Formula	Symmetry	Case	Functional	Result
ZrIrCo$_{4}$	F$\bar{4}$3m	-	PET-OMat-S (machine-learned potential)	B$_{0}$ 190 GPa
Li2HgSiS2Se2	Ama2	-	r2SCAN	total energy with respect to the Fmm2-ordered phase 14.25 meV/atom
LaNiGaSi	Cmcm	-	r2SCAN	B$_{0}$ 100 GPa
WFe$_{2}$Ni	P4/mmm	+1.6% biaxial strain parallel to (001), zero out-of-plane strain	PET-OMat-S (machine-learned potential)	E$_{strained}$ − E$_{unstrained}$ 6.835 meV/atom; mean in-plane stress σ$_{∥}$ (positive = tensile) 5.150 GPa
ordered Hg$_{0.2}$Zn$_{0.8}$Te	R3m	+2% [0001] uniaxial strain, lateral dimensions fixed	HSE06	theoretical E$_{gap}$ 1.15 eV
Al$_{2}$AgAuO$_{4}$	P$\bar{6}$m2	-	SevenNet-l3i5 (machine-learned potential)	mean atomic volume 11.5 A^3/atom
Nb$_{3}$Mo$_{2}$Cu	P4/mmm	-	r2SCAN	B$_{0}$ 201 GPa
laitakarite (Bi$_{4}$Se$_{3}$)	R$\bar{3}$m	under biaxial strain of -1% in the (10$\bar{1}$0) plane	rVV10	theoretical E$_{gap}$ 0.00 eV
Mg$_{2}$Ta$_{2}$O$_{7}$	C2/m	uniaxially strained by -0.5% along [100]	HSE06+BSE	E$_{B}$ of the lowest-lying direct exciton 1.168 eV; lowest dipole-allowed exciton energy 4.404 eV; onset energy of strong light absorption (abs. coeff. 10/μm) 4.540 eV; reflectance at 589 nm 10.80 %; n at 589 nm 1.979
HgGa$_{4}$As$_{4}$Se	R3m	-	r2SCAN	theoretical min. direct gap 0.479 eV
MoO$_{3}$	Cmcm	uniaxially strained by -1% along [100]	r2SCAN+rVV10	longest O bond length in the first coordination shell 1.937 Å; ⟨ε$_{⊥}$⟩ 0.204 %
ordered Ge$_{6.5}$Si$_{0.5}$C	Cm	uniaxially strained by -1% along [001]	PBEsol	E$_{strained}$ − E$_{unstrained}$ 0.852 meV/atom; axial stress under uniaxial loading (tensile positive) -1.404 GPa